formula  symmetry  functional  permittivity at 633 nm (ε1)  permittivity at 633 nm (ε2)
MgInGa14  Amm2  DFT (r2SCAN)  -48  24
Ta5Ga13  Cmmm  DFT (r2SCAN)  18  21
YMgAuGa  F-43m  DFT (r2SCAN)  -1.0  23
ordered LaPt2In0.5Al1.5  P-4m2  DFT (r2SCAN)  -5.9  12
TaSeS  R3m  r²SCAN+rVV10  9.6  3.9
Sc6C2ON2  C2/m  DFT (r2SCAN)  6.5  8.9
EuRu2GeAs  I4mm  DFT (r2SCAN)  6.1  15
La2Ir5Cu5  Pmmm  DFT (r2SCAN)  -7.2  24
PtAgSb  F-43m  DFT (r2SCAN)  -6.9  3.8
PtAuZn  P2/m  DFT (r2SCAN)  -8.3  17
Sc2MoRh9  P4/mmm  DFT (r2SCAN)  -14  38
La4Bi4O3S8F  I-42m  r²SCAN+rVV10  9.8  8.5
YNi3Si3  I4/mmm  DFT (r2SCAN)  1.5  13
Au3In2Sb  Cmcm  DFT (r2SCAN)  -22  21
Pd5AgGe  P4/mmm  DFT (r2SCAN)  -5.8  18
Ca4Pd7Au6  Im-3m  DFT (r2SCAN)  -1.0  13